DFT results

formula	symmetry	case	method	remark	bulk modulus B [GPa]
Hg2Sn2P3Sb	C2	-	MACE-MPA-0 (machine-learned potential)	-	49
Pt4Ag3	R3	-	EAM (force field)	-	223
C2H6Cl2STe	P21	-	rVV10	-	13
Ta2Ga	I4/mmm	-	HSE06	-	188
Au5GaP	P4/mmm	-	r²SCAN	-	120
KHgCl3	Pm-3m	-	LDA	-	39
ordered Co2Si0.5Ge0.5	Pmc21	keeping the Ru4SiGe lattice	MACE-MPA-0 (machine-learned potential)	-	56
Cr7Ni	Im-3m	-	PBEsol	doubtful	223
PdS6Br2	P-1	-	rev-vdW-DF2	-	21
Li3PSe4	Pmn21	-	PBEsol	-	27
RhCo2Ni2Al5	P4/mmm	-	PBEsol	-	188
Ag3CuAl6	P3m1	-	MACE-MPA-0 (machine-learned potential)	-	75
HfPdFeGa	F-43m	-	MACE-MPA-0 (machine-learned potential)	not the ground state	136
Li2UO4	Cmmm	-	PBEsol	-	51
AlB3N3P	Amm2	-	SevenNet-0 (machine-learned potential)	-	127
NiTlS	C2/m	-	PBEsol	-	39